LDA run on InGaAsBi (R3m, No. 160) finished: volume per atom = 29.0 A^3/atom
MACE-MPA-0+D3(BJ) (machine-learned potential) run on BiSbSTe2 (C2/m, No. 12) finished: min. optical phonon freq. at Γ (imag. as negative) = 46.02 1/cm
HSE06 run on ScGaF6 (R-3, No. 148) finished: calculated band-gap energy = 8.78 eV
PET-MAD-S 1.6 (machine-learned potential) run on CuAl7 (Pmmm, No. 47), neutral vacant copper site, Al-rich limit, 32-atom supercell finished: defect formation enthalpy ΔH_f = 0.72 eV
EAM (force field) run on WMo4(010) (Fmmm, No. 69), 6.6 Å slab finished: surface energy σ = 2.24 J/m^2
LDA run on Pb4SnSe5 (I4/mmm), (100) surface, 8.5 Å film finished: surface energy σ = 0.44 J/m^2
LDA run on HfS2, neutral vacant hafnium site in a sheet, calculated in a cell of 36 atoms finished: E_vac − E_F = 6.75 eV
LDA run on Mn3Sn (P63/mmc), (0001) surface, 8.5 Å film finished: E_vac − E_F = 4.43 eV